Task: estimate the ωB97X-D3(BJ) result for the gas-phase RhCl(CO) + SiH2Cl2 → Rh(SiH2Cl)Cl2(CO) oxidative addition transition state (singlet channel, step 2 out of 2).
Answer: Si–Cl distance (bond broken in the reaction) 2.53 Å, Mayer bond order for the silicon–chlorine bond that undergoes cleavage in the reaction 0.41, r_Rh–Si (bond formed during the reaction) 2.26 Å, MBO of the Rh–Si bond that forms in the reaction 0.87, r_Rh–Cl (bond formed during the reaction) 2.33 Å and MBO of the Rh–Cl bond that forms in the reaction 0.73

Q: What does harmonic transition-state theory on r²SCAN+rVV10//rev-vdW-DF2 give for the reaction Al(EtCp)Cl2* → Al(EtCp)Cl* + Cl* on Al/Ni-terminated NiAl(110) (remark: the same calculation in rev-vdW-DF2 missed its lab check on barriers)?
A: The log10 kf(200 °C) in s⁻¹ is 10.6, the log10 kf(300 °C) in s⁻¹ is 11.0, the log10 kf(400 °C) in s⁻¹ is 11.3, the log10(k_rev/s⁻¹) at 300 °C, per site at unit coverages is 11.0 and the log10 of the reactive sticking coefficient at 300 °C is 0.0.